Calculated properties

compound  space group  case  theory  longest distance from Ni to its first shell of neighbours [Å]  strain normal to the (010) plane [%]
Ni3Sn4  C2/m  -0.8% biaxial strain in the (010) plane  PBEsol  2.712  0.739